First-principles data

Q: What does r2SCAN+rVV10//rev-vdW-DF2 give for the reaction Ru(MeCp)2* + O* → Ru(MeCp)* + cyclo[C(CH3)(O)CHCHCHCH]* on Ru(0001) (remark: this method puts whole depositions too far uphill)?
A: The ΔE_rxn (species adsorbed separately) is -0.84 eV.

Q: What does RPBE//rev-vdW-DF2 give for CH₃N* → CH₂N* + H* on the Mo/N-terminated β-Mo₂N(001) surface (remark: not checked against measurements)?
A: The ΔE_rxn (species adsorbed separately) is 0.00 eV.

Q: What does optB88-vdW//rev-vdW-DF2 give for the reaction CHNH2* → CHNH* + H* on Si-terminated tetragonal MoSi2(112) (remark: not checked against measurements; the surface itself rearranges)?
A: The ΔE_rxn (species adsorbed separately) is -0.26 eV.

Q: What does rev-vdW-DF2//r2SCAN+rVV10 give for the reaction O-H* + MoCl5 → O-MoCl4* + HCl on TiN(111) with a full monolayer of O at the next-layer N lattice sites and 1/3 ML H bonded to O (supercell area of 0.93 nm²) (remark: not checked against measurements)?
A: The reaction energy with the products still adsorbed, referenced to the separated reactants is -0.79 eV, the E(separated products) − E(separated reactants) is -0.74 eV and the product desorption energy is 0.05 eV.

Q: What does rev-vdW-DF2 give for dissociation of adsorbed SiH₂F₂ into SiHF₂* and H* on Si-terminated CoSi₂(111) (remark: not checked against measurements)?
A: The ΔE_rxn (species adsorbed separately) is -0.98 eV.

Q: What does r2SCAN+rVV10//rev-vdW-DF2 give for SiH₂F₂* → SiHF₂* + H* on the Si-terminated C54-TiSi₂(111) surface (remark: not checked against measurements)?
A: The ΔE_rxn (species adsorbed separately) is -0.29 eV.

Task: estimate the rev-vdW-DF2 result for the decomposition CH₃OH* → CH₃O* + H* over Al-terminated γ-TiAl(110) (remark: not checked against measurements).
Answer: ΔE_rxn (species adsorbed separately) -1.24 eV

Q: What does optB88-vdW//r2SCAN+rVV10 give for the reaction [C5H9O2]* + Ru(tmm)(CO)3 → [C5H9O2]Ru(tmm)(CO)2* + CO (Ru(tmm)(CO)3 = tricarbonyl(trimethylenemethane)ruthenium) at a full inhibitor layer of pivalic acid (bound by tBuCOOH → C5H9O2* + ½ H2; 3.4 per nm²) on bare Cu(111) (1.48 nm² cell) (remark: not checked against measurements)?
A: The reaction energy with the products still adsorbed, referenced to the separated reactants is 1.09 eV and the E(separated products) − E(separated reactants) is 2.00 eV.